Computed values

With DFT (r2SCAN), we obtain for Y2BiRuO8 [Cmmm, #65] a mh* (∥ c) of 27 m_0 and a hole mass along the a-axis of 37 m_0.